Task: estimate the mBEEF result for the Ta-Tc-Ir-In compound TaTcIrIn (space group P4_2/mmc) (remark: doubtful: it includes the strain energy of another functional's geometry).
Answer: ΔEf -0.26 eV per atom

Task: estimate the B1WC result for yttrium oxide bromide (YOBr) (space group P4/nmm) (in the SbOBr lattice).
Answer: calculated band gap Eg 5.79 eV

Task: estimate the rev-vdW-DF2 result for the zirconium tin sulfide ZrSn2S6 (space group P-31m).
Answer: softest optical mode frequency at q = 0 (negative if unstable) -45.72 cm^-1

Q: What does rev-vdW-DF2 give for the barium lanthanum tantalum oxide Ba2LaTaO6 (space group R-3) (at 6 GPa)?
A: The calculated smallest valence-to-conduction band gap at the same k-point is 3.911 eV.

Q: What does PET-MAD-S 1.6 (machine-learned potential) give for the indium gallium aluminum arsenide InGa3Al3As7 (space group R3m)?
A: The mean atomic volume is 23.6 Å³/atom.

Q: What does HSE06+BSE give for BaAgPTe4 (space group I-4)?
A: The median optical transition energy is 3.785 eV.

Task: estimate the r2SCAN+rVV10 result for Y2Cu4Bi5 (space group I4/mmm).
Answer: calculated band gap Eg 0.00 eV

Q: What does PBEsol+U give for Cu2ZnGeSe4 (space group Aem2) (remark: doubtful: it includes the strain energy of another functional's geometry)?
A: The total-energy difference E − E(ordered I-42m) is -1.313 meV/atom.

Task: estimate the r²SCAN result for the tantalum nickel silicide TaNiSi2 (space group Cmcm).
Answer: Debye temperature ΘD from the average sound velocity 401.7 K

Q: What does r²SCAN give for the strontium magnesium titanium nitride SrMgTi2N4 (space group P4mm)?
A: The hole effective mass mh* harmonically averaged over directions is 0.452 mₑ.

Task: estimate the Hartree-Fock result for Cu2BiAlSe4 (space group I-42m).
Answer: calculated smallest valence-to-conduction band gap at the same k-point 6.931 eV

Q: What does r²SCAN give for In3AlGa2P3Sb3 (space group P31m)?
A: The ΔEf is -0.31 eV per atom.

Task: estimate the r²SCAN result for Ti2Cr2CN3 (space group Cmm2) (+1% uniaxial deformation along [001]).
Answer: mean atomic volume 9.4 Å³/atom

Q: What does r²SCAN give for Cu6GeO8 (space group Fm-3m) (at 6 GPa)?
A: The mean atomic volume is 11.8 Å³/atom.

Task: estimate the MACE-MPA-0 (machine-learned potential) result for Ni4Al5 (space group P-1).
Answer: bulk modulus 140 GPa

Task: estimate the LDA result for the Fe-Co-Pd compound Fe9Co2Pd (space group P4/mmm) (remark: without LO-TO splitting).
Answer: highest optical phonon frequency at Γ 324 cm^-1

Task: estimate the LDA result for TiGe (space group Cmmm).
Answer: softest optical mode frequency at q = 0 (negative if unstable) 81.39 cm^-1

Task: estimate the HSE06 result for the vanadium molybdenum sulfide V2MoS6 (space group P-1) (in the V2MoSe6 lattice).
Answer: net spin moment 0.22 Bohr magnetons per atom

Task: estimate the PET-OMat-S (machine-learned potential) result for the molybdenum tantalum selenide MoTa2Se4 (space group C2/m).
Answer: mean atomic volume 19.5 Å³/atom

Task: estimate the HSE06 result for the magnesium zinc oxide Mg2Zn5O7 (space group Imm2) (Imm2-type order, 43% pairs of dissimilar atoms).
Answer: mean atomic volume 12.0 Å³/atom

Task: estimate the r2SCAN+D3(BJ) result for W2Re3S6Se4 (space group Cm) (at 8 GPa).
Answer: mean atomic volume 16.9 Å³/atom

Task: estimate the r2SCAN+rVV10 result for the niobium tin platinum telluride NbSn2PtTe8 (space group P3m1) (remark: doubtful: it includes the strain energy of another functional's geometry).
Answer: ΔEf -0.26 eV per atom

Q: What does r²SCAN give for Fe3Co6Ni2Pd4 (space group Cm) (Cm order with 67% unlike pairs)?
A: The mean density of states in a window of roughly ±0.4 eV centred on EF is 0.898 states/eV per atom, the spin polarisation near the Fermi level is -70.30 % and the maximum local spin moment is 3.042 μ_B.

Task: estimate the PBEsol result for PbGe2Si5 (space group Pmm2) (at 6 GPa).
Answer: spectral reflectance at 589 nm 46.34 %, refractive index at a wavelength of 589 nm 5.088, refractive index at a wavelength of 193 nm 0.783 and k (193 nm) 2.654